Computed values

Calculations on Y2Ni2Al (C2/c, No. 15) with r2SCAN yield a reflectance at 450 nm of 54 %, a reflectance at 550 nm of 54 %, a reflectance at 633 nm of 58 % and a reflectance at 650 nm of 59 %.
With r²SCAN+U, we obtain for scheelite-type YCrO4 a site-averaged Cr spin moment (incl. induced contributions) of 1 μ_B.
Calculations on Rb3WCl2F6 (P-3m1, No. 164) with r²SCAN+U yield a ΔE_f of -2.68 eV atom⁻¹.
Calculations on Sc2Au8Zn (Immm, No. 71) with r2SCAN yield an average Bader volume of Sc of 10.2 Å3, an average Bader volume of Au of 20.8 Å3 and an average Bader volume of Zn of 11.1 Å3.
Calculations on Na2Cr2AsSe6 (C2/m, No. 12) with r2SCAN yield a width of the fully spin-polarized energy window below the VBM of 0.23 eV and an energy of the other spin channel's band edge above the conduction band minimum of 1.81 eV.
Calculations on CsAgYBr5 (C2/c, No. 15) with r²SCAN+rVV10 yield a volume per atom of 35.8 Å³/atom.
With r2SCAN, we obtain for LaMgPd2Al (P4/nmm, No. 129) a computed energy gap of 0.00 eV.
Calculations on CaY3Au4 (R-3m, No. 166) with r2SCAN yield a g(E_F) of 0.53 per eV per atom.
With r2SCAN, we obtain for Ca5MnPb3 (P63/mcm, No. 193) a density of states at the Fermi energy including spin-orbit interaction of 0.29 per eV per atom.
With r²SCAN+rVV10, we obtain for K4Y3ScSe8 (R-3m, No. 166) an n-type DOS effective mass of 0.86 m_0, an effective density of states for electrons at T = 300 K of 2e+19 cm^-3, a splitting between the lowest and second-lowest conduction bands of 0.04 eV, an effective mass of a hole (m*_h) of 0.69 m_0, a m_dh* of 1.4 m_0 and a N_V (300 K) of 4e+19 cm^-3.
With r2SCAN, we obtain for Ni2InAl (P63/mmc, No. 194) an imaginary part of the dielectric constant due to interband transitions at 3 eV of 10 and an imaginary part of the dielectric constant due to interband transitions at 5 eV of 9.7.
Calculations on TlBa2YS5 (Cmc21, No. 36) with r²SCAN+rVV10 yield an energy above the convex hull of 0.0 meV per atom, an energy of cohesion of 4.85 eV atom⁻¹, a density ρ of 5.05 g cm⁻³ and a formation energy with SOC of -1.894 eV atom⁻¹.
Calculations on Pr2Cu2O5 (Pbam) with r²SCAN+U (remark: 4f levels left out) yield a computed minimum direct band gap of 1.81 eV.
Calculations on YAcO2Se (P4mm, No. 99) with r2SCAN yield an energy offset between the first and second valence bands of 0.00 eV.
Calculations on Na2TlAsCl6 (R3) with r²SCAN+rVV10 shifted to the HSE06 gap yield a n(0) of 1.98, a high-frequency dielectric constant of 3.92, a n(589 nm) of 2.07, an optical birefringence (λ → ∞) of 0.005, an optical anisotropy Δn (589 nm) of 0.006 and an Abbe number (ν_d) of 15.
Calculations on ScCoGa3 (Pm-3m, No. 221) with r2SCAN yield a Drude plasma frequency of 2.54 eV, an rms band velocity at the Fermi level of 3.17 ×10⁵ m/s, a λ × ρ_0 of 27.0 ×10⁻¹⁶ Ω m² and a transport spin polarization of -29 %.
Calculations on Cr3GaC (Pm-3m, No. 221) with r2SCAN yield a wavelength of the reflectance dip of 500 nm and a reflectivity at the dip of 46 %.
With r²SCAN+rVV10 shifted to the HSE06 gap, we obtain for C7H12ClO6P (P-1, No. 2) an absorption threshold for vertical transitions at α = 1 μm⁻¹ of 5.40 eV, a computed absorption threshold measured from the band-gap energy of 0.10 eV, an absorption threshold for vertical transitions at α = 10 μm⁻¹ of 5.50 eV, an α_dir(589 nm) of 0.00 per μm and an ideal solar conversion efficiency of a 0.5 micron thick PV cell without phonon-assisted absorption of 0.0 %.
With r2SCAN, we obtain for SrMgPtZn2 (Imm2, No. 44) a volume per atom of 21.2 Å³/atom.
Calculations on Ca2CoIr3 (R-3m) with r2SCAN yield a density of states at the Fermi energy including spin-orbit interaction of 0.84 per eV per atom and a binding energy per atom relative to free atoms (SOC included) of 5.07 eV atom⁻¹.
With r2SCAN, we obtain for the 121Sb Mössbauer spectrum of Ti5In2Sb (I4/mmm) a δ_IS (Sb, rel. to InSb) of 3.11 mm/s, a signed quadrupole coupling constant (QCC) of Sb of 0.47 mm/s, a main component V_zz of the EFG tensor at Sb of -1.08 ×10²¹ V/m² and an EFG asymmetry (Sb) of 0.00.
Calculations on SmPdSi (Pnma, No. 62) with r2SCAN yield an average Bader charge of Sm of 1.57 e, an average Bader charge of Pd of -1.06 e and an average Bader charge of Si of -0.52 e.
With r2SCAN, we obtain for CuAlF6 (R-3, No. 148) a copper site moment of 1.26 μ_B and a fluorine site moment of 0.12 μ_B.
Calculations on CaTbCuSe3 (Cmcm, No. 63) with r2SCAN yield an electron effective mass along a of 0.35 m_0, an electron effective mass along c of 1.1 m_0 and an electron effective mass along b of 1.5 m_0.